Tl4O(CO3) (P21/m) | r²SCAN | V/N 20.2 Å^3/atom
MoMn2MgO6 (Ibca) | r2SCAN+U | V/N 11.1 Å^3/atom
W3SiN6 (P-62m) | r²SCAN | V/N 11.0 Å^3/atom
CuLaBa3As4 (Pmn21), no spin | r²SCAN | V/N 31.7 Å^3/atom
LaTi4Pd2 (P42/mnm) | r²SCAN | V/N 19.9 Å^3/atom
tetragonal CsN3 | r²SCAN | V/N 21.8 Å^3/atom
Cu5Ca2N3 (Cmmm) | r²SCAN | V/N 16.8 Å^3/atom
Ga2C2ON4 (R-3) | r2SCAN+rVV10 | V/N 10.7 Å^3/atom
Fe2CaO4 (P21) | r2SCAN+U | V/N 13.9 Å^3/atom
Li8AsCl5 (P-6m2) | r2SCAN+rVV10 | V/N 18.8 Å^3/atom
V2IrO5 (Pm) | r2SCAN+U | V/N 10.4 Å^3/atom
Y11Sb5O28 (Pm) | r²SCAN | V/N 13.3 Å^3/atom